Calculated properties

Within GGA-PBE, a neutral tellurium monovacancy in hexagonal CdTe (36-atom host supercell, Cd-rich regime) is found to have a formation energy E_f of 1.76 eV.